Computed values

crystal & symmetry & case & theory & remark & result \\
\hline
wurtzite MgTe & - & +0.8% isotropic strain within the (11-20) plane & r2SCAN+rVV10 & - & energy relative to the unstrained cell 0.754 meV/atom; mean in-plane stress, positive in tension 0.471 GPa \\
InGaO3 & R32, no. 155 & [0001]–[1-100] shear strain: +1.5% & DFT-PBE & - & energy relative to the unstrained cell 0.438 meV/atom; shear stress 0.897 GPa \\
Ba2Fe4P3Br3 & Amm2, no. 38 & +3% axial strain along [100] at fixed cross-section & DFT-PBEsol & doubtful & energy relative to the unstrained cell 5.069 meV/atom \\
CoAg3 & P-6m2 & -1% biaxial strain in the (0001) plane & DFT-PBE & doubtful & energy relative to the unstrained cell 2.182 meV/atom \\